First-principles data

With r²SCAN+rVV10, we obtain for the removal of one surface atom as TiBr4(g) on reconstructed clean C54-TiSi₂(001) after adsorption of 11.5 Br per nm² (surface area of 1.57 nm² per cell) (remark: not checked against measurements; a rebuilt layer, which a real surface needn't reach; an upper bound) a removal energy (at the easiest site found, with any ligands taken from the surface) of 0.46 eV.

With r²SCAN+rVV10, we obtain for the removal of one surface atom as InBr(g) on Br-covered InP(110) at a coverage of 2.7 Br atoms/nm², starting from the clean surface (surface area of 1.47 nm² per cell) (remark: not checked against measurements; a rebuilt layer, which a real surface needn't reach; an upper bound) a removal energy (at the easiest site found, with any ligands taken from the surface) of 2.67 eV.

With r²SCAN+rVV10, we obtain for the removal of one surface atom as RuI(g) on initially bare RuAl(110), after adsorbing 12.0 I per nm² (1.00 nm² cell) (remark: not checked against measurements; a rebuilt layer, which a real surface needn't reach; an upper bound; r2SCAN+rVV10's magnetism here may be an artefact) a removal energy (at the easiest site found, with any ligands taken from the surface) of 5.07 eV.

With RPBE//r²SCAN+rVV10, we obtain for the removal of one surface atom as CuCl(g) on initially bare Cu2O(111), after adsorbing 7.3 HCl per nm² (1.24 nm² cell) (remark: not checked against measurements; a rebuilt layer, which a real surface needn't reach; an upper bound) a removal energy (at the easiest site found, with any ligands taken from the surface) of 1.99 eV.

With HSE06//r²SCAN+rVV10, we obtain for the removal of one surface atom as CBr(g) on diamond(100)-(2×1), with one H on each dimer atom, after replacing 4.0 H per nm² by Br (1.01 nm² cell) (remark: not checked against measurements; an upper bound) a removal energy (at the easiest site found, with any ligands taken from the surface) of 9.55 eV.

Calculations on the removal of one surface atom as Zr(g) on S-covered ZrN(100) at a coverage of 7.2 S atoms/nm², starting from the clean surface (surface area of 0.84 nm² per cell) with RPBE//r²SCAN+rVV10 (remark: not checked against measurements; a rebuilt layer, which a real surface needn't reach; an upper bound; the slab may be too thin) yield a removal energy (at the easiest site found, with any ligands taken from the surface) of 9.51 eV.

Calculations on the removal of one surface atom as SiO(g) on initially clean, unterminated 4H-SiC(112̄0) after adsorbing 29.8 nm⁻² of O (surface area of 1.07 nm² per cell) with rev-vdW-DF2//r²SCAN+rVV10 (remark: not checked against measurements; a rebuilt layer, which a real surface needn't reach; an upper bound) yield a removal energy (at the easiest site found, with any ligands taken from the surface) of 5.43 eV.

With rev-vdW-DF2//r²SCAN+rVV10, we obtain for the removal of one surface atom as Rh(g) on rhodium (111) surface, bare before adsorption, with 5.4 × 10¹⁴ S atoms/cm² adsorbed (surface area of 0.75 nm² per cell) (remark: not checked against measurements; an upper bound; r2SCAN+rVV10's magnetism here may be an artefact) a removal energy (at the easiest site found, with any ligands taken from the surface) of 7.65 eV.

With HSE06//r²SCAN+rVV10, we obtain for the removal of one surface atom as GaCl3(g) on initially bare amorphous InGaZnO4, after replacing 6.0 O per nm² by 2 Cl each (1.16 nm² cell) (remark: not checked against measurements; a rebuilt layer, which a real surface needn't reach; an upper bound; one patch of a glass that a learned potential made) a removal energy (at the easiest site found, with any ligands taken from the surface) of 0.17 eV.

With HSE06//r²SCAN+rVV10, we obtain for the removal of one surface atom as SrBr2(g) on rearranged form of hydroxylated tetragonal SrTiO3(001), SrO-ended, with OH that bridge two Sr and lattice OH, after replacing 5.0 OH per nm² by Br (1.21 nm² cell) (remark: not checked against measurements; a rebuilt layer, which a real surface needn't reach; an upper bound) a removal energy (at the easiest site found, with any ligands taken from the surface) of 2.97 eV.

Calculations on the removal of one surface atom as CuF(g) on copper (100) surface, bare before adsorption, with 3.9 × 10¹⁴ F atoms/cm² adsorbed (surface area of 1.01 nm² per cell) with RPBE//r²SCAN+rVV10 (remark: not checked against measurements; an upper bound) yield a removal energy (at the easiest site found, with any ligands taken from the surface) of 2.46 eV.

Calculations on the removal of one surface atom as Nb(g) on niobium (110) surface, bare before adsorption, with 4.3 × 10¹⁴ H atoms/cm² adsorbed (surface area of 0.92 nm² per cell) with rev-vdW-DF2//r²SCAN+rVV10 (remark: not checked against measurements; an upper bound) yield a removal energy (at the easiest site found, with any ligands taken from the surface) of 8.65 eV.

Calculations on the removal of one surface atom as Ge(g) on clean p(2×2)-reconstructed Ge(100) surface with asymmetric (buckled) dimers after uptake of 1.6 S atoms/nm² (surface area of 1.28 nm² per cell) with RPBE//r²SCAN+rVV10 (remark: not checked against measurements; a rebuilt layer, which a real surface needn't reach; an upper bound) yield a removal energy (at the easiest site found, with any ligands taken from the surface) of 3.63 eV.

Calculations on the removal of one surface atom as TiI(g) on initially bare TiN(100), after adsorbing 1.4 I per nm² (0.71 nm² cell) with r²SCAN+rVV10 (remark: not checked against measurements; an upper bound) yield a removal energy (at the easiest site found, with any ligands taken from the surface) of 8.00 eV.

Calculations on the removal of one surface atom as H2O(g) on hydroxylated monoclinic ZrO2(001), with 7.5 bridging OH per nm², after adsorbing 7.5 HF per nm² (1.07 nm² cell) with RPBE//r²SCAN+rVV10 (remark: not checked against measurements; a rebuilt layer, which a real surface needn't reach; an upper bound) yield a removal energy (at the easiest site found, with any ligands taken from the surface) of 0.19 eV.

With rev-vdW-DF2//r²SCAN+rVV10, we obtain for the removal of one surface atom as Ag(g) on silver (100) surface, bare before adsorption, with 12.0 × 10¹⁴ O atoms/cm² adsorbed (surface area of 1.33 nm² per cell) (remark: not checked against measurements; a rebuilt layer, which a real surface needn't reach; an upper bound) a removal energy (at the easiest site found, with any ligands taken from the surface) of 2.62 eV.

With rev-vdW-DF2//r²SCAN+rVV10, we obtain for the removal of one surface atom as H2O(g) on aminated m-HfO₂(001) (initially 3.8 μ-NH₂ nm⁻² and 3.8 μ-OH nm⁻²) at an adsorbed HF coverage of 7.6 nm⁻² (surface area of 1.05 nm² per cell) (remark: not checked against measurements; a rebuilt layer, which a real surface needn't reach; an upper bound; the starting surface has a lower form) a removal energy (at the easiest site found, with any ligands taken from the surface) of 1.83 eV.